First-principles data

formula; space group; system; functional; result
monoclinic Ga₅Al₃P₅As₃; #6; -; r2SCAN meta-GGA; "lattice constant a 7.938 Å; lattice constant b 3.914 Å; lattice constant c 11.13 Å"
Mo12PtGe3; Pmmm; As substituting for Ge (site 2 of 2), 1 in 6; r2SCAN meta-GGA; "lattice constant a 4.947 Å; lattice constant b 4.952 Å; lattice constant c 9.895 Å; mean distance from the doped site to its 12 nearest neighbours 2.764 Å; change in volume per atom -0.019 %"
tetragonal FePtPdNi₅; #123; Mn incorporated on the Ni sublattice (next to 4 Fe and 8 Ni), 1 in 20; DFT (PBEsol); "lattice constant a 3.685 Å; lattice constant c 6.945 Å; mean distance from the doped site to its 12 nearest neighbours 2.521 Å; change in volume per atom 0.606 %"
cubic Ca₂PtPd; #225; Ni incorporated on the Pd sublattice, 1 in 8; r2SCAN meta-GGA; "lattice constant a 6.942 Å; mean distance from the doped site to its 8 nearest neighbours 2.987 Å; change in volume per atom -0.486 %"